## polar Pca2_1 Hf$_{0.5}$Zr$_{0.5}$O$_2$(001) slab between the (111) faces of two platinum electrodes shorted together, 8-cation-layer film, cation-ordered, fcc Pt electrodes strained to the film's lattice, monodomain, sharp interfaces, polarization referenced to the cubic fluorite phase
r2SCAN+rVV10 results
remark: not checked against measurements
lower principal strain of the electrode to fit the film (positive if tensile): -5.7 %
higher principal strain of the electrode to fit the film (positive if tensile): 4.5 %

## a shorted capacitor of tetragonal (P4mm) BaTiO3 (001) between RuO2-ended SrRuO3(001) electrodes, 9 cation planes thick, ending in BaO, cubic perovskite SrRuO3 strained to fit the film, abrupt single-domain model
r2SCAN+rVV10 results
remark: not checked against measurements
lower principal strain of the electrode to fit the film (positive if tensile): 1.2 %
higher principal strain of the electrode to fit the film (positive if tensile): 1.2 %